Task: estimate the r2SCAN result for a Zn atom (bonded to 4 O at 1.96 to 2.06 Å) in indium zinc oxide (amorphous, 1 In per 5 Zn) (defect-free, melt-quenched sample 3) (remark: such values missed their lab check; a learned potential made the glass).
Answer: C_Q(⁶⁷Zn) -11.0 MHz and quadrupolar asymmetry parameter ηQ 0.63

Q: What does HSE06 on r²SCAN geometries give for a Zn atom (bonded to 4 O; 3.09 Å from the defect) at an O vacancy (charge 0; the missing O was bonded to 3 In; nearest metals In at 1.9 Å, In at 2.0 Å, In at 2.5 Å, Zn at 3.0 Å and Zn at 3.1 Å) in amorphous In-Zn oxide (In:Zn = 2:1) (remark: such values missed their lab check; a learned potential made the glass)?
A: The C_Q(⁶⁷Zn) is 26.6 MHz.

Q: What does r2SCAN give for a Zn atom (with a share of the trapped electrons; neighbours O at 1.92 and 2.05 Å; H at 1.81 Å; nearest metal In at 2.54 Å; 1.25 Å from the defect) at an O vacancy with one H 2.5 Å away (charge -1; as H on metal; the missing O was bonded to 1 In and 2 Zn; the metals nearest to the vacant site are Zn at 1.2 Å, In at 1.9 Å, Zn at 2.8 Å, Ga at 3.1 Å and Ga at 3.4 Å) in low-density amorphous structure of InGaZnO4 at 5.24 grams per cubic centimetre (remark: such values missed their lab check; a learned potential made the glass; metals trap two of the electrons, and in HSE06 such forms are almost never as stable as charge +1)?
A: The C_Q(⁶⁷Zn) is -17.3 MHz and the quadrupolar asymmetry parameter ηQ is 0.82.

Q: What does HSE06 on r²SCAN geometries give for a Zn atom (bonded to 5 O at 2.04 to 2.35 Å) in indium zinc oxide (amorphous, 1 In per 2 Zn) (defect-free, melt-quenched sample 5) (remark: such values missed their lab check; a learned potential made the glass)?
A: The C_Q(⁶⁷Zn) is -16.5 MHz.

Task: estimate the LAK on r²SCAN geometries result for a Zn atom (bonded to 4 O; 3.67 Å from the defect) at an O vacancy (charge +2; the missing O was bonded to 2 Ga and 1 Zn; nearest metals Ga at 1.9 Å, Zn at 2.6 Å, Ga at 2.6 Å, Ga at 3.3 Å and Zn at 3.4 Å) in a-In–Ga–Zn–O with cation ratio In:Ga:Zn = 1:3:2 (remark: such values missed their lab check; a learned potential made the glass).
Answer: C_Q(⁶⁷Zn) -18.1 MHz

Task: estimate the LAK on r²SCAN geometries result for a Zn atom (bonded to 5 O; 3.90 Å from the defect) at an O vacancy holding one H (charge +1; as H on metal; the missing O was bonded to 1 In, 2 Ga and 1 Zn; nearest metals Ga at 1.8 Å, Zn at 2.1 Å, Ga at 2.3 Å, In at 2.4 Å and Ga at 3.5 Å) in a-In–Ga–Zn–O with cation ratio In:Ga:Zn = 1:4:1 (remark: such values missed their lab check; a learned potential made the glass).
Answer: C_Q(⁶⁷Zn) 26.2 MHz

Q: What does r2SCAN give for a Zn atom (bonded to 4 O at 2.00 to 2.03 Å) in amorphous Ga-Zn oxide (Ga:Zn = 5:1) (defect-free, quenched sample 8) (remark: such values missed their lab check; a learned potential made the glass)?
A: The C_Q(⁶⁷Zn) is 22.6 MHz and the quadrupolar asymmetry parameter ηQ is 0.57.

Task: estimate the r2SCAN result for a Zn atom (bonded to 4 O at 1.94 to 2.09 Å) in a-In–Ga–Zn–O with cation ratio In:Ga:Zn = 1:3:6 (defect-free, melt-quenched sample 5) (remark: such values missed their lab check; a learned potential made the glass).
Answer: C_Q(⁶⁷Zn) 16.6 MHz and quadrupolar asymmetry parameter ηQ 0.36

Q: What does LAK on r²SCAN geometries give for a Zn atom (bonded to 4 O; 2.74 Å from the defect) at an O vacancy (charge +2; the missing O was bonded to 3 In and 1 Ga; nearest metals Ga at 2.3 Å, In at 2.6 Å, In at 2.6 Å, In at 2.6 Å and Zn at 2.7 Å) in a-In–Ga–Zn–O with cation ratio In:Ga:Zn = 4:1:1 (remark: such values missed their lab check; a learned potential made the glass)?
A: The C_Q(⁶⁷Zn) is -14.1 MHz.

Q: What does HSE06 on r²SCAN geometries give for a Zn atom (bonded to 4 O; 3.63 Å from the defect) at an O vacancy holding one H (charge +1; as H on metal; the missing O was bonded to 1 In and 3 Zn; nearest metals Zn at 1.8 Å, Zn at 1.8 Å, Zn at 2.0 Å, In at 2.4 Å and Ga at 3.6 Å) in a-In–Ga–Zn–O with cation ratio In:Ga:Zn = 1:1:4 (remark: such values missed their lab check; a learned potential made the glass)?
A: The C_Q(⁶⁷Zn) is 16.9 MHz.

Q: What does r2SCAN give for a Zn atom (bonded to 4 O at 1.88 to 2.13 Å) in a-In–Ga–Zn–O with cation ratio In:Ga:Zn = 3:1:1 (defect-free, melt-quenched sample 8) (remark: such values missed their lab check; a learned potential made the glass; the sign means little, as η is near 1)?
A: The C_Q(⁶⁷Zn) is 26.7 MHz and the quadrupolar asymmetry parameter ηQ is 0.91.

Task: estimate the HSE06 on r²SCAN geometries result for a Zn atom (bonded to 4 O at 1.97 to 2.02 Å) in amorphous Ga-Zn oxide (Ga:Zn = 1:5) (defect-free, quenched sample 7) (remark: such values missed their lab check; a learned potential made the glass).
Answer: C_Q(⁶⁷Zn) 19.4 MHz

Task: estimate the HSE06 on r²SCAN geometries result for a Zn atom (bonded to 4 O; 3.84 Å from the defect) at two interstitial H from a split H2 (charge 0; as one H on metal and a hydroxyl; the metals nearest to either H are Zn at 1.7 Å, Zn at 1.8 Å, In at 2.7 Å, Zn at 2.7 Å and Zn at 2.7 Å) in a-In–Ga–Zn–O with cation ratio In:Ga:Zn = 5:1:6 (remark: such values missed their lab check; a learned potential made the glass).
Answer: C_Q(⁶⁷Zn) 21.8 MHz

Task: estimate the HSE06 on r²SCAN geometries result for a Zn atom (bonded to 4 O at 1.94 to 2.08 Å) in a-In–Ga–Zn–O with cation ratio In:Ga:Zn = 3:2:1 (defect-free, melt-quenched sample 5) (remark: such values missed their lab check; a learned potential made the glass).
Answer: C_Q(⁶⁷Zn) 22.0 MHz

Task: estimate the HSE06 on r²SCAN geometries result for a Zn atom (bonded to 4 O at 1.95 to 2.03 Å) in gallium zinc oxide (amorphous, 2 Ga per 1 Zn) (defect-free, melt-quenched sample 5) (remark: such values missed their lab check; a learned potential made the glass).
Answer: C_Q(⁶⁷Zn) 27.8 MHz

Task: estimate the r2SCAN result for a Zn atom (bonded to 4 O; 3.45 Å from the defect) at an O vacancy (charge 0; the missing O was bonded to 2 Ga and 1 Zn; nearest metals Ga at 1.6 Å, Ga at 1.7 Å, Zn at 2.7 Å, Ga at 3.4 Å and Zn at 3.5 Å) in a-In–Ga–Zn–O with cation ratio In:Ga:Zn = 2:3:1 (remark: such values missed their lab check; a learned potential made the glass; the sign means little, as η is near 1).
Answer: C_Q(⁶⁷Zn) 12.7 MHz and quadrupolar asymmetry parameter ηQ 0.97

Q: What does HSE06 on r²SCAN geometries give for a Zn atom (bonded to 4 O; 2.36 Å from the defect) at interstitial H (charge -1; as a hydroxyl; nearest metals Zn at 2.4 Å, Zn at 2.4 Å, Zn at 2.6 Å, Zn at 2.7 Å and Zn at 3.2 Å) in amorphous Ga-Zn oxide (Ga:Zn = 1:1) (remark: such values missed their lab check; a learned potential made the glass; metals trap two of the electrons; includes a lasting rearrangement of the glass)?
A: The C_Q(⁶⁷Zn) is 39.6 MHz.

Task: estimate the LAK on r²SCAN geometries result for a Zn atom (bonded to 4 O; 3.32 Å from the defect) at an O vacancy (charge +2; the missing O was bonded to 4 Zn; nearest metals Zn at 1.9 Å, Zn at 2.1 Å, Zn at 2.4 Å, Zn at 3.0 Å and Zn at 3.3 Å) in amorphous Ga-Zn oxide (Ga:Zn = 1:2) (remark: such values missed their lab check; a learned potential made the glass).
Answer: C_Q(⁶⁷Zn) -19.0 MHz

Q: What does r2SCAN give for a Zn atom (bonded to 4 O; 2.53 Å from the defect) at interstitial H (charge +1; as a hydroxyl; nearest metals Zn at 2.5 Å, Zn at 2.5 Å, In at 2.6 Å, Zn at 2.9 Å and Zn at 2.9 Å) in indium zinc oxide (amorphous, 1 In per 1 Zn) (remark: such values missed their lab check; a learned potential made the glass)?
A: The C_Q(⁶⁷Zn) is -23.4 MHz and the quadrupolar asymmetry parameter ηQ is 0.47.

Task: estimate the r2SCAN result for a Zn atom (bonded to 5 O; 2.68 Å from the defect) at an O vacancy (charge +2; the missing O was bonded to 4 Zn; nearest metals Zn at 1.9 Å, Zn at 2.2 Å, Zn at 2.4 Å, Zn at 2.7 Å and Zn at 2.9 Å) in a-In–Ga–Zn–O with cation ratio In:Ga:Zn = 1:1:2 (remark: such values missed their lab check; a learned potential made the glass).
Answer: C_Q(⁶⁷Zn) 14.7 MHz and quadrupolar asymmetry parameter ηQ 0.80

Task: estimate the HSE06 on r²SCAN geometries result for a Zn atom (bonded to 3 O; 3.63 Å from the defect) at interstitial H (charge +1; as a hydroxyl; nearest metals Ga at 2.4 Å, In at 2.5 Å, Zn at 2.6 Å, Zn at 2.7 Å and In at 3.2 Å) in a-In–Ga–Zn–O with cation ratio In:Ga:Zn = 2:1:3 (remark: such values missed their lab check; a learned potential made the glass; includes a lasting rearrangement of the glass).
Answer: C_Q(⁶⁷Zn) 52.2 MHz

Q: What does r2SCAN give for a Zn atom (bonded to 4 O; 2.92 Å from the defect) at interstitial H (charge -1; as H on metal; nearest metals In at 1.8 Å, Zn at 2.0 Å, Ga at 2.7 Å, In at 2.8 Å and Zn at 2.9 Å) in a-In–Ga–Zn–O with cation ratio In:Ga:Zn = 3:1:2 (remark: such values missed their lab check; a learned potential made the glass; usually not the lowest form at this charge; includes a lasting rearrangement of the glass; the sign means little, as η is near 1)?
A: The C_Q(⁶⁷Zn) is -21.4 MHz and the quadrupolar asymmetry parameter ηQ is 0.91.

Task: estimate the LAK on r²SCAN geometries result for a Zn atom (bonded to 3 O; to 4 O without the defect; 1.80 Å from the defect) at an O vacancy holding one H (charge -1; as H on metal; the missing O was bonded to 3 In and 1 Zn; nearest metals Zn at 1.8 Å, In at 1.9 Å, Zn at 2.0 Å, In at 2.8 Å and In at 3.7 Å) in indium zinc oxide (amorphous, 1 In per 3 Zn) (remark: such values missed their lab check; a learned potential made the glass; it may ionize in a larger cell; metals trap two of the electrons, and in HSE06 such forms are almost never as stable as charge +1; includes a lasting rearrangement of the glass).
Answer: C_Q(⁶⁷Zn) 19.8 MHz